Compound; Space group; System; Functional; Remark; Result
monoclinic hafnium oxide; -; complex of an aluminum substitutional on hafnium and a tin substitutional on hafnium (AlHf–SnHf), charge 0, spin 1/2, about C1 symmetry, nucleus: O with 3 Hf at 2.03 to 2.16 Å, 2.92 Å from the atom with the most spin; r2SCAN on HSE06 geometries; a lower, rearranged state exists; "quadrupole coupling eQVzz/h of ¹⁷O -1.06 MHz; net spin on the atom (in its Voronoi cell) 0.035 electrons"
α-Al2O3; R-3c; Cl on O's site next to La on Al's site, charge 0, spin 1/2, about C1 symmetry, nucleus: O with 3 Al at 1.82 to 1.86 Å and 1 La at 2.17 Å, 2.17 Å from the atom with the most spin; r2SCAN on HSE06 geometries; this charge is never the stable one; "quadrupole coupling eQVzz/h of ¹⁷O 3.53 MHz; net spin on the atom (in its Voronoi cell) 0.062 electrons"
monoclinic zirconia; P2_1/c; molybdenum substitutional on zirconium (MoZr), charge 0, spin 1, about C1 symmetry, nucleus: O with 1 Mo at 2.12 Å and 3 Zr at 2.16 to 2.26 Å, 2.12 Å from the atom with the most spin; r2SCAN on HSE06 geometries; -; "quadrupole coupling eQVzz/h of ¹⁷O -2.18 MHz; net spin on the atom (in its Voronoi cell) 0.046 electrons"
zircon (ZrSiO4); -; complex of an aluminum substitutional on silicon and a fluorine substitutional on oxygen (AlSi–FO), charge -1, spin 1/2, about Cs symmetry, nucleus: O with 1 Si at 1.61 Å and 2 Zr at 2.19 to 2.21 Å, 2.21 Å from the atom with the most spin, mean of 2 alike; PBEsol on HSE06 geometries; the sign means little, as η is near 1; quadrupole coupling eQVzz/h of ¹⁷O -2.40 MHz
β-gallium oxide; C2/m; complex of a lithium substitutional on gallium and a silicon substitutional on gallium (LiGa–SiGa), charge +1, spin 1, on the Ga site with 4 O at a mean 1.84 Å and the Ga site with 4 O at a mean 1.84 Å, about C1 symmetry, nucleus: O with 1 Li at 1.97 Å and 2 Ga at 2.00 to 2.03 Å, with the most spin; r2SCAN on HSE06 geometries; -; "quadrupole coupling eQVzz/h of ¹⁷O -13.7 MHz; net spin on the atom (in its Voronoi cell) 0.874 electrons"
cubic yttrium oxide; Ia-3; complex of a fluorine substitutional on oxygen and a fluorine substitutional on oxygen (FO–FO), charge -1, spin 1/2, about C1 symmetry, nucleus: O with 4 Y at 2.22 to 2.28 Å, 3.97 Å from the atom with the most spin; HSE06; the sign means little, as η is near 1; "quadrupole coupling eQVzz/h of ¹⁷O -0.81 MHz; field-gradient asymmetry η 0.90"
rutile (titanium dioxide); -; osmium substitutional on titanium (OsTi), charge 0, spin 1, about D2h symmetry, nucleus: O with 3 Ti at 1.90 to 1.99 Å, 5.39 Å from the atom with the most spin, mean of 4 alike; PBEsol on HSE06 geometries; the sign means little, as η is near 1; quadrupole coupling eQVzz/h of ¹⁷O 1.04 MHz
zinc oxide; -; molybdenum substitutional on zinc (MoZn), charge +3, spin 1/2, about Cs symmetry, nucleus: O with 3 Zn at 1.95 to 1.98 Å and 1 Mo at 2.16 Å, 2.16 Å from the atom with the most spin; DD-PBE0 on HSE06 geometries; the sign means little, as η is near 1; quadrupole coupling eQVzz/h of ¹⁷O 0.45 MHz
HfSiO4; I41/amd; Ti on Hf's site next to a vacancy of Si, charge -1, spin 1/2, about C2v symmetry, nucleus: O with 1 O at 1.31 Å and 2 Hf at 2.14 to 2.81 Å, with the most spin, mean of 2 alike; PBEsol on HSE06 geometries; the sign means little, as η is near 1; quadrupole coupling eQVzz/h of ¹⁷O -13.5 MHz
low quartz (silica); -; iridium at an interstitial site (Ir_i), charge +2, spin 1/2, about C1 symmetry, nucleus: O with 2 Si at 1.63 to 1.66 Å and 1 Ir at 2.47 Å, 2.47 Å from the atom with the most spin; HSE06; the sign means little, as η is near 1; "quadrupole coupling eQVzz/h of ¹⁷O 4.71 MHz; field-gradient asymmetry η 0.99"
HfZrO4; Pc; Ti on Hf's site next to interstitial H, polar orthorhombic phase, Hf and Zr in alternate (001) planes, charge -3, spin 1, about C1 symmetry, nucleus: O with 1 Hf at 2.00 Å, 1 Zr at 2.08 Å and 1 Ti at 2.22 Å, 2.22 Å from the atom with the most spin; r2SCAN on HSE06 geometries; -; "quadrupole coupling eQVzz/h of ¹⁷O 1.16 MHz; net spin on the atom (in its Voronoi cell) 0.033 electrons"
magnesium oxide; -; complex of a boron substitutional on magnesium and an oxygen monovacancy (BMg–VO), charge +2, spin 1/2, about Cs symmetry, nucleus: O with 6 Mg at 2.05 to 2.12 Å, 2.1 Å from the atom with the most spin, mean of 2 alike; r2SCAN on HSE06 geometries; -; "quadrupole coupling eQVzz/h of ¹⁷O -0.46 MHz; net spin on the atom (in its Voronoi cell) 0.025 electrons"
bixbyite indium oxide; -; complex of a nitrogen substitutional on oxygen and a zinc substitutional on indium (NO–ZnIn), charge +3, spin 1/2, on the In site with 6 O at a mean 2.19 Å, about C1 symmetry, nucleus: O with 1 N at 1.33 Å and 2 In at 2.29 to 2.31 Å, 1.33 Å from the atom with the most spin, mean of 2 alike; r2SCAN on HSE06 geometries; -; "quadrupole coupling eQVzz/h of ¹⁷O -11.4 MHz; net spin on the atom (in its Voronoi cell) 0.154 electrons"
rutile germanium dioxide; -; complex of a nitrogen substitutional on oxygen and a silicon substitutional on germanium (NO–SiGe), charge 0, spin 1/2, about C2v symmetry, nucleus: O with 1 Si at 1.80 Å and 2 Ge at 1.89 to 1.93 Å, 2.58 Å from the atom with the most spin, mean of 4 alike; r2SCAN on HSE06 geometries; -; "quadrupole coupling eQVzz/h of ¹⁷O 7.24 MHz; net spin on the atom (in its Voronoi cell) 0.018 electrons"
rutile SnO2; P42/mnm; Hg on Sn's site, charge -1, spin 1/2, about C2h symmetry, nucleus: O with 2 Sn at 2.03 Å and 1 Hg at 2.18 Å, 2.18 Å from the atom with the most spin, mean of 2 alike; r2SCAN on HSE06 geometries; -; "quadrupole coupling eQVzz/h of ¹⁷O 7.63 MHz; net spin on the atom (in its Voronoi cell) 0.167 electrons"
tetragonal strontium titanate; -; manganese substitutional on titanium (MnTi), charge -2, spin 5/2, about Ci symmetry, nucleus: O with 1 Ti at 1.81 Å, 1 Mn at 2.08 Å and 4 Sr at 2.66 to 2.85 Å, 2.08 Å from the atom with the most spin, mean of 6 alike; HSE06; "some of the distortion may be the host's own; the sign means little, as η is near 1"; "quadrupole coupling eQVzz/h of ¹⁷O -0.29 MHz; field-gradient asymmetry η 0.93"
zinc-blende GaAs; F-43m; O on As's site next to Si on Ga's site, charge -1, spin 1/2, about Cs symmetry, nucleus: O with 1 Si at 1.60 Å and 1 Ga at 1.95 Å, part of the defect, 2.95 Å from the atom with the most spin; r2SCAN on HSE06 geometries; this charge is never the stable one; "quadrupole coupling eQVzz/h of ¹⁷O -6.10 MHz; net spin on the atom (in its Voronoi cell) 0.029 electrons"